Simulation summary

1. freestanding (100)-oriented rutile TiO2 (P42/mnm) film 6 cation layers thick, 2×2 surface unit cell, area 54 Å², HCl adsorbed on both sides, 3 on each: PBEsol on r2SCAN+rVV10 geometries (remark: not checked against measurements; these methods wrongly put other TiO2 phases below rutile) total energy minus the energies of bulk rutile (P42/mnm) and isolated HCl at 0 K 25.0 meV per cation